Calculated properties

crystal & symmetry & system & functional & electron affinity χ [eV] \\
\hline
MoSeTe & P-3m1 & freestanding sheet, 4 layers & PBE+D2 & 3.69 \\